Calculated properties

formula, case, functional, remark, result
"Ni thermal ALD on the Ni(111) surface with alternating Ni(dmap)2 and CH3CH2OH pulses, Ni(dmap)2 first", "doses: 10 Pa for 2 s then 100 Pa for 10 s, with 5 s purges, dmap: 1-dimethylamino-2-propoxide", a mean-field microkinetic model on rev-vdW-DF2 (worse than guessing on published processes), "this model missed its lab check; may miss an oxide, with no Hubbard U; the model has no sink for the precursor's carbon, so any that stays limits growth; no growth of Ni, with solid C favoured; that may be false, as this functional puts deposition too far uphill; the precursor alone deposits more if its residues can form a compound", net Ni GPC at 200 °C 0.00 atoms/nm²; net Ni GPC at 300 °C 0.027 atoms/nm²
thermal Ni(PF3)4–SiH4–H2 ALD of NiSi onto a NiSi(010) slab terminated by both Ni and Si (axes b < a < c), "doses: 10 Pa for 2 s then 100 Pa for 10 s then 100 Pa for 10 s, with 5 s purges", a mean-field microkinetic model on rev-vdW-DF2 (worse than guessing on published processes), "this model missed its lab check; no growth of NiSi; that may be false, as this functional puts deposition too far uphill", net Ni GPC at 100 °C 0.00 atoms/nm²; net Si GPC at 100 °C 0.00 atoms/nm²; net Ni GPC at 200 °C 0.00 atoms/nm²; net Si GPC at 200 °C 0.00 atoms/nm²; net Ni GPC at 300 °C 0.00 atoms/nm²; net Si GPC at 300 °C 0.00 atoms/nm²